According to r2SCAN+rVV10, an inhibitor layer of chlorotrimethylsilane (bound by SiMe3Cl + H* → SiC3H9* + HCl) on amorphous HfO<sub>2</sub> with 6.7 OH/nm² (in-plane cell area 1.19 nm², areal density of 0.8 molecules/nm²) (remark: one patch of a glass that a learned potential made) has a vdW surface coverage fraction of 0.26, a largest opening diameter of 8.7 Å and a mean h<sub>top</sub> of the molecules, measured from the surface of 3.0 Å.
At the B2GP-PLYP-D3(BJ)//ωB97X-D3(BJ) level, the gas-phase dissociative ionization e⁻ + Sn(allyl)Me3 → SnMe3⁺ + allyl + 2 e⁻ (remark: not checked against measurements) shows a thermodynamic energy threshold E<sub>thr</sub> at 0 K of 8.66 eV.
At the DD-PBE0 on r2SCAN+rVV10 geometries level, perovskite-phase BaZrO<sub>3</sub> with Ca occupying 2 of the Ba sites in 8 formula units (one quasi-random cell, stress-free, space group Pmm2) (remark: not checked against measurements) shows a theoretical energy band gap of 5.29 eV.
According to r2SCAN+rVV10//rev-vdW-DF2, SiH<sub>2</sub>F<sub>2</sub>(ads) → SiHF<sub>2</sub>(ads) + H(ads) on the Mo(111) surface (remark: not checked against measurements) has a reaction energy relative to isolated adsorbed species, without coadsorbate interactions of -1.41 eV.
According to transition-state theory on optB88-vdW//r2SCAN+rVV10, the reaction Mo(NtBu)2(NMe2)2 → Mo(NtBu)2(NMe2)* + NMe2* (Mo(NtBu)2(NMe2)2 = bis(tert-butylimido)bis(dimethylamido)molybdenum) at a full inhibitor layer of acetylacetone (enol) (bound by Hacac → C5H7O2* + ½ H2; 2.7 per nm²), less one molecule per cell, on clean W(110) (cell footprint 1.48 nm², gas pressure set to 10 Pa) (remark: not checked against measurements; a product has no bond to the surface, and might desorb; its electronic state is in doubt; the product can fall back, so it assumes a further step that takes 1 s; with estimated vibrations) has a log10(net TOF / s⁻¹) at 150 °C, without competing reactions of -13.2, a log10(net TOF / s⁻¹) at 250 °C, without competing reactions of -14.4 and a log10(net TOF / s⁻¹) at 350 °C, without competing reactions of -15.3.
According to harmonic transition-state theory on r2SCAN+rVV10//rev-vdW-DF2, SiCl<sub>2</sub>(ads) → SiCl(ads) + Cl(ads) on the Ni(111) surface (remark: the same calculation in rev-vdW-DF2 missed its lab check on barriers) has a decadic logarithm of the forward rate coefficient in s⁻¹ at 200 °C of 10.9, a decadic logarithm of the forward rate coefficient in s⁻¹ at 300 °C of 11.1, a decadic logarithm of the forward rate coefficient in s⁻¹ at 400 °C of 11.3, a log10 of the backward rate constant in site⁻¹ s⁻¹ at 300 °C and unit coverages of 5.8 and a log10 of the reactive sticking coefficient at 300 °C of 0.0.
At the DD-PBE0 on r2SCAN geometries level, an interstitial Bi solute atom in organically modified silicate glass (SiCOH) with two methyl groups to every three Si (defect charge -1, E<sub>F</sub> at mid-gap, mean over cells (lowest-energy site in each)) (remark: not checked against measurements; the glass is a bond-switching model) shows a solution energy relative to a free Bi atom of 2.78 eV.
According to r2SCAN ΔSCF on HSE06 geometries, a Si atom (bonded to 3 O at 1.55 to 1.56 Å; 2.1 Å from the defect's centre; 3.9 Å into the amorphous SiO2 from the interface) at an O vacancy (charge +2; 2.1 Å into the amorphous SiO2 from the interface) in a stack of interface model of orthorhombic Hf<sub>0.5</sub>Zr<sub>0.5</sub>O<sub>2</sub>(100) on a-SiO<sub>2</sub> (remark: atoms' shifts narrowly missed their lab check; one small model of the interface; the alloy is an ordered stand-in; includes a wider rearrangement of the stack; a final state kept from drawing electrons into an empty level; the frozen core made Si's shifts 12% too large in test molecules) has a Si 2p binding energy shift with respect to the same atom without the defect of 2.40 eV.
At the DD-PBE0 level, amorphous gallium zinc oxide (Ga:Zn = 2:1 in atomic ratio) with interstitial hydrogen (structure 6, 168 atoms per cell, E<sub>F</sub> = E<sub>C</sub>, μ = ½E(H<sub>2</sub>)) (remark: a learned potential made the glass; not checked against measurements; includes a lasting rearrangement of the glass) shows a formation energy at the energetically preferred site for a hydroxyl beside a pair of trapped electrons, net charge -1 of -0.40 eV.
According to r2SCAN+rVV10, a shorted capacitor of wurtzite Al0.67Sc0.33N (0001) between Pt(111) electrodes (8 cation planes thick, ordered alloy with zigzag chains of the rarer cation, fcc Pt strained to fit the film, abrupt single-domain model, with Al in place of all the outermost cations at its top interface, polarized toward the top interface, planes counted from the interface that the polarization points away from) (remark: not checked against measurements) has an average Bader charge of the cations in cation plane 7 of 2.23 e and an average Bader charge of the cations in cation plane 8 of 2.34 e.
At the PBE0-D3(BJ)/SMD//B3LYP-D4 with 12 explicit outer waters level, H⁺ dissociation from C<sub>10</sub>H<sub>9</sub>N<sub>2</sub>⁺ (the conjugate acid of C<sub>10</sub>H<sub>8</sub>N<sub>2</sub>) in aqueous medium (ligand, in any protonation state: 2,2′-bipyridine) (remark: the method's mean absolute error on like measurements is 1.6 log units; a structure keeps a stray imaginary mode) shows an acid ionization constant (pK_a) at 25 °C of 3.6.
At the r2SCAN with semicore states level, the 96 O atoms in low-density amorphous structure of InGaZnO<sub>4</sub> at 4.75 grams per cubic centimetre (defect-free quenched configuration #5) (remark: such values missed their lab check; a learned potential made the glass) shows a mean absolute ¹⁷O quadrupolar coupling constant C_Q over all sites of 3.96 MHz, a mean oxygen-17 quadrupolar coupling magnitude C_Q for the 66 atoms with 3 metal nearest neighbours of 4.65 MHz and a mean oxygen-17 quadrupolar coupling magnitude C_Q for the 30 atoms with 4 metal nearest neighbours of 2.43 MHz.
According to harmonic transition-state theory on optB88-vdW//rev-vdW-DF2, CH<sub>3</sub>N(CH<sub>3</sub>)CH<sub>2</sub>CH* → N(CH<sub>3</sub>)<sub>2</sub>* + CH<sub>2</sub>CH* on Si-terminated CoSi<sub>2</sub>(111) (remark: the same calculation in rev-vdW-DF2 missed its lab check on barriers; no saddle was found on the path) has a decadic logarithm of the forward rate coefficient in s⁻¹ at 200 °C of 7.7, a decadic logarithm of the forward rate coefficient in s⁻¹ at 300 °C of 9.2, a decadic logarithm of the forward rate coefficient in s⁻¹ at 400 °C of 10.3 and a log10 of the backward rate constant in site⁻¹ s⁻¹ at 300 °C and unit coverages of 9.4.
At the r2SCAN-D4//ωB97X-D3(BJ) level, the gas-phase dissociative ionization e⁻ + GeCl3(NH2) → GeCl2(NH2)⁺ + Cl + 2 e⁻ (remark: not checked against measurements) shows a thermodynamic energy threshold E<sub>thr</sub> at 0 K of 11.55 eV.
According to PBE0-D3(BJ)/SMD//B3LYP-D4, AcOOH-mediated oxidation of the silicon model compound Si(SiH<sub>3</sub>)(OH)<sub>2</sub>–SiH<sub>3</sub> at its Si–Si bond in water (explicit solvation by 3 extra waters, 1 molar etchant, oxidation in more than one elementary step) (remark: this method missed its lab check) has an activation free energy at 25 °C (largest rise from the reactants or any earlier minimum) of 70.4 kJ/mol and a log10 of the pseudo-first-order Eyring rate constant per bond in s⁻¹ at 25 °C and 1 mol/L etchant of 0.5.
According to r2SCAN with HSE06 band edges, an interstitial carbon atom in Si (remark: a lower state may be missing) has a trap level E<sub>t</sub> − E<sub>v</sub> (0/+) of 0.45 eV and a trap depth E<sub>c</sub> − E<sub>t</sub> (0/+) of 0.69 eV. In experiments on Si (Fd-3m), the defect level above the valence band is 0.27 eV (for C, interstitial, donor, (+/0)) and the defect level below the conduction band is 0.9 eV (for C, donor (+/0), interstitial).
At the transition-state theory on rev-vdW-DF2//r2SCAN+rVV10 level, the reaction [CH2O3S]H* + RuO4 → [CH2O3S]ORuO2(OH)* at a full inhibitor layer of methanesulfonic acid (bound by MeSO3H → CH3SO3* + ½ H2; 5.7 per nm²) on bare Ru(0001) (1.57 nm² cell, gas at 10 Pa) (remark: not checked against measurements; each molecule is taken to wait as the bound ion; the adsorbed precursor is ionized, so this holds only at about one per cell; with estimated vibrations) shows a log10(net TOF / s⁻¹) at 150 °C, without competing reactions of -5.7, a log10(net TOF / s⁻¹) at 250 °C, without competing reactions of -2.5 and a log10(net TOF / s⁻¹) at 350 °C, without competing reactions of -1.2.
According to r2SCAN+rVV10, pyrrole adsorbed on TiN(111), with a full layer of O in the places of the next N, and H on one O in three (adsorbed without dissociation, 1.08/nm²) (remark: an idealized termination) has a shortest H-bond distance r(H···O), adsorbate N-H donor of 2.04 Å and a maximum change in N–H bond length upon adsorption of 0.010 Å.
At the HSE06 on r2SCAN geometries level, an O atom (neighbours In at 2.05 Å (which has 6 O), In at 2.05 Å (4 O), In at 2.14 Å (7 O), Ga at 2.25 Å (5 O); 3.05 Å from the defect) at an O vacancy (charge +1; the missing O was bonded to 3 In; nearest metals In at 2.0 Å, In at 2.0 Å, In at 2.4 Å, Ga at 3.2 Å and In at 3.5 Å) in amorphous In-Ga-O with In:Ga = 1:1 (remark: not checked against measurements; a learned potential made the glass; this form is never the stable one in HSE06) shows an isotropic component of the ¹⁷O hyperfine tensor of -60.5 MHz, a ¹⁷O hyperfine tensor eigenvalue closest to zero of -50.4 MHz, a ¹⁷O hyperfine tensor eigenvalue of second-largest magnitude of -50.5 MHz and a principal value of A(¹⁷O) with the largest magnitude of -80.5 MHz.
According to DFT-HSE06, an N dangling bond (backed by three Ga) near the interface of Si3N4 on the polar faces of GaN (0.9 Å into the GaN from interface 2, the N face, (000-1), of GaN against Si3N4, total charge 0, reaction: N• + H2 → N-H + H) (remark: one path at one site in one model; the released atom ends up bonded, not free; an end point may not be fully relaxed; the path dips below its end; not checked against measurements) has an energy of reaction (final minus initial state) of -0.70 eV.
At the DD-r2SCAN level, a vacancy of O next to a vacancy of Si in α-quartz SiO2 (P3221) (net spin 0 μB at charge 0 and 1 μB at charge -1, in a metastable form at charge -1) (remark: a lower electronic state was found; one vibration describes it poorly; such barriers missed their lab check, and real ones can be far lower) shows a classical barrier to electron trapping by the defect in charge state 0, from configuration-coordinate curves of 0.01 eV, a Marcus barrier for conduction-band electron capture by the 0 charge state of 0.01 eV, a classical barrier for hole capture at charge state -1 (configuration-coordinate diagram) of 0.24 eV and a Marcus barrier for hole capture in charge state -1 of 0.02 eV.
At the DFT-r2SCAN level, interstitial Ta in α-Si3N4 (P31c) shows a Q<sub>Bader</sub>(Ta), q = +4 of 2.32 e, a Q<sub>Bader</sub>(Ta), q = +3 of 1.93 e, a Q<sub>Bader</sub>(Ta), q = +2 of 1.49 e, a Q<sub>Bader</sub>(Ta), q = +1 of 1.08 e, a Q<sub>Bader</sub>(Ta), q = -1 of 0.71 e and a Q<sub>Bader</sub>(Ta), q = -2 of 1.08 e.
At the LDA on r2SCAN+rVV10 geometries level, an orthorhombic (Pca2_1) HfO<sub>2</sub>(111) ferroelectric capacitor with Ru(0001) electrodes at zero bias (6 cation planes thick, hcp Ru strained to fit the film, abrupt single-domain model, polarization counted from cubic fluorite, polarized from bottom to top, with one O vacancy just above cation plane 1 from the bottom (by its place in the cubic fluorite), on a site that is fourfold in the bulk, one per 45 Å², neutral cell) (remark: not checked against measurements) shows an uncorrected E<sub>form</sub> per vacancy with μ set by O<sub>2</sub> at 0 K of 5.08 eV.
According to scalar-relativistic r2SCAN, an isolated pair of neutral Cl and La atoms (lowest electronic state found) has an energy separation of the two lowest-lying electronic configurations found at an internuclear distance of 1.2 Å of 0.36 eV, an energy separation of the two lowest-lying electronic configurations found at an internuclear distance of 1.3 Å of 0.45 eV, an energy separation of the two lowest-lying electronic configurations found at an internuclear distance of 1.4 Å of 0.15 eV, an energy separation of the two lowest-lying electronic configurations found at an internuclear distance of 1.5 Å of 0.51 eV, an energy separation of the two lowest-lying electronic configurations found at an internuclear distance of 1.6 Å of 0.16 eV and an energy separation of the two lowest-lying electronic configurations found at an internuclear distance of 2 Å of 0.11 eV.
According to scalar-relativistic r2SCAN, the neon–gallium neutral-atom pair in isolation (lowest electronic state found, positive when Ga carries the partial positive charge) has a dipole moment at a separation of 0.45 Å of 1.23 D, a dipole moment at a separation of 0.5 Å of 0.25 D, a dipole moment at a separation of 0.6 Å of 1.13 D, a dipole moment at a separation of 0.7 Å of -3.16 D, a dipole moment at a separation of 0.8 Å of -3.94 D and a dipole moment at a separation of 0.9 Å of -4.09 D.
According to r2SCAN-D4//ωB97X-D3(BJ), the GeF<sub>2</sub>Cl⁺ + H + 2e⁻ channel in electron ionization of gaseous GeHF<sub>2</sub>Cl (remark: not checked against measurements) has a thermodynamic energy threshold E<sub>thr</sub> at 0 K of 12.86 eV.
At the r2SCAN + T-matrix and Boltzmann transport level, Cr on C's site in 3C-SiC (F-43m) (charge +1, 3 unpaired electrons, Cr relaxed off the site, like an interstitial beside a vacancy, no free-carrier scattering, 1e20 defects/cm³) (remark: this method missed its lab check on dopants that give free carriers; leaves out scattering by the defect's spin or reorientation; may not be converged in the phonon mesh) shows a lattice thermal conductivity at 300 K with defect scattering from the mass difference only of 288 W/(m K).
According to DFT-HSE06, rhodium at a substitutional site in diamond (C) (Δμ<sub>i</sub> = 0 for all elements, relative to the elemental phases) (remark: a hybrid suits this metal reservoir poorly; not checked against measurements) has a formation energy (E<sub>F</sub> = E<sub>g</sub>/2) of 9.52 eV, a thermodynamically stable charge state at E<sub>F</sub> = E<sub>VBM</sub> + E<sub>g</sub>/2 of 1 e, a formation energy (charge +1, Fermi level at VBM) of 6.87 eV, a formation energy (charge 0, Fermi level at VBM) of 9.80 eV and a formation energy (charge -1, Fermi level at VBM) of 14.00 eV.
At the rev-vdW-DF2 level, a single Cl-for-Co substitution 3.0 Å under the mixed Co–Si termination of CoSi(100) (off-site relaxation of Cl) shows a Δz of Cl from the topmost clean-surface atoms (positive outward) of -2.27 Å, a Cl displacement from the ideal lattice site of 0.86 Å, a distance from the chlorine atom to its nearest cobalt neighbor of 2.21 Å, a distance from the chlorine atom to its nearest silicon neighbor of 2.41 Å, a partial charge on Cl from Bader analysis of -0.76 e and a maximum host-atom displacement of 0.90 Å.
According to r2SCAN + T-matrix and Boltzmann transport, gadolinium substituting for indium in InP (charge state 0, 1×10²⁰ defects per cm³) (remark: this method missed its lab check) has an avg. phonon-defect scattering rate (ΔM only, f = 0.5 THz) of 0.0075 ns⁻¹, an avg. phonon-defect scattering rate (ΔM only, f = 1 THz) of 0.20 ns⁻¹, an avg. phonon-defect scattering rate (ΔM only, f = 1.5 THz) of 3.7 ns⁻¹, an avg. phonon-defect scattering rate (ΔM only, f = 2 THz) of 12 ns⁻¹ and an avg. phonon-defect scattering rate (ΔM only, f = 3 THz) of 6.8 ns⁻¹.
According to r2SCAN+rVV10, Sc:Hf<sub>0.5</sub>Zr<sub>0.5</sub>O<sub>2</sub> in the antipolar Pbca phase, 6.25 cation% Sc, with compensating V_O on 1.56% of O sites (in-plane lattice fixed to the polar phase's (111) plane at -2% biaxial strain, most stable orientation of this phase, one Hf<sub>15</sub>Zr<sub>15</sub>Sc<sub>2</sub>O<sub>63</sub> special quasirandom structure) (remark: not checked against measurements) has a total energy relative to the ferroelectric orthorhombic (Pca2_1) film of -18.1 meV per formula unit.
At the one-shot HSE06 on r2SCAN+rVV10 orbitals and geometries level, a free-standing (100) slab of monoclinic (P21/c) ZrO<sub>2</sub> with 6 cation layers (28 Å² surface cell, 2 NH<sub>3</sub> added to each of the top and bottom faces) (remark: this method missed its lab check; sensitive to the arrangement of H; the k-mesh can miss a band edge) shows an ionization energy from the bulk VBM averaged over both surfaces of 5.23 eV.